First-principles data

Cu1 Ge1 O5 Sn1 (C2/c, no. 15) by LDA → max. atomic spin moment ms 0.571 Bohr magnetons
Co1 H6 K1 Zn1 (P312, no. 149) by r²SCAN → me* 1.24 mₑ
Fe3Ir (P63/mmc), +3% biaxial strain in the (0001) plane by vdW-DF-cx → DOS within ~0.2 eV of EF 1.312 states/eV per atom
Al6 As7 B1 (R3m, no. 160), +1.5% biaxial strain parallel to (0001) by PET-OMat-S (machine-learned potential) → energy relative to the unstrained structure 4.687 meV/atom, average in-plane stress (σxx + σyy)/2 (tensile > 0) 2.197 GPa
Co2Pd2Cu3 (Imm2), +1% uniaxial strain along [100] by HSEsol → DOS within ~0.2 eV of EF 0.294 states/eV per atom, spin polarization around the Fermi energy -32.07 %, max. atomic spin moment ms 2.397 Bohr magnetons
Hf1 O7 Sn1 Sr3 (I4mm, no. 107) by r²SCAN → calculated energy band gap 3.77 eV
C17Fe5PtO16 (P-1) by HSE06+D3 → calculated direct gap Eg,dir 2.582 eV
Mg1 Pb2 Sn2 Te5 (R3m, no. 160) by r²SCAN → directionally averaged hole effective mass (harmonic mean) 0.106 mₑ
C10H6Tl2F4N4 (C2/m), at 4 GPa by LDA → calculated direct gap Eg,dir 1.620 eV
Hf1 Mo1 Se4 (P-3m1, no. 164) by r²SCAN+rVV10 → polycrystalline shear modulus in the Voigt-Reuss-Hill approximation 29.15 GPa, E_VRH 69.99 GPa, elastic stiffness c11 127.4 GPa, elastic stiffness c12 20.94 GPa, elastic stiffness c13 13.77 GPa, elastic stiffness c33 43.99 GPa
RbNa2TcO4 (I-4) by HSE06 → calculated energy band gap 2.30 eV
C2 Cl4 N3 P1 (Cmcm, no. 63), external pressure of 1 GPa by r²SCAN+D4 → calculated energy band gap 3.87 eV
Al1 Ru5 W4 (P4/mmm, no. 123) by r²SCAN → density 14.52 g/cm3, mean nearest-neighbour (NN) spacing 2.670 Å, lattice constant a 2.862 Å, c lattice constant 17.70 Å, mean radius of the first coordination shell around the tungsten site 2.832 Å
O9 Sr1 Ta7 (P4/mmm, no. 123) by r²SCAN → volume 12.6 A^3/atom
Pb2 Se4 Sn1 Zn1 (P4/mmm, no. 123) by PET-MAD-S 1.6 (machine-learned potential) → formation energy -0.50 eV per atom
Ag1 S1 Se1 Y1 (P21, no. 4), external pressure of 8 GPa by HSE06 → volume 20.8 A^3/atom
Ca1 Cs2 Mg2 Te4 (C2/m, no. 12) by HSE06 → calculated direct gap Eg,dir 2.995 eV
Cr3Fe5 (Cmmm), -1% biaxial strain in the (001) plane by GGA-PBEsol (remark: doubtful) → calculated energy band gap 0.00 eV
Ge1 Na1 P1 (P63mc, no. 186) by PET-MAD-S 1.6 (machine-learned potential) → volume 21.3 A^3/atom
Cr4 Hf1 In3 (P4/mmm, no. 123) by GGA-PBEsol → aggregate shear-wave velocity VS 2.448 km s⁻¹, Debye temperature from elastic constants 317.8 K
Br4 Cl2 Lu1 Y1 (C2, no. 5) by LDA → calculated direct gap Eg,dir 3.948 eV
HgZn3S3Se (P3m1) by Stillinger-Weber (force field) → polycrystalline shear modulus in the Voigt-Reuss-Hill approximation 25.23 GPa, E_VRH 68.36 GPa, elastic stiffness c11 108.7 GPa, elastic stiffness c12 59.76 GPa, elastic stiffness c13 61.17 GPa, elastic stiffness c33 126.0 GPa
Hf2 S10 Sn2 Zr1 (P-3m1, no. 164) by HSE06+D3(BJ) (remark: doubtful: it includes the strain energy of another functional's geometry) → formation energy -1.35 eV per atom
moganite (SiO2) (C2/c), +4.5% shear strain between [010] and [001] by r²SCAN → me* 0.50 mₑ [expt.: SiO2 (amorphous): electron mass = 0.5 m_e (film, tunnelling effective mass, thermally grown thin oxide, Fowler-Nordheim tunnelling)]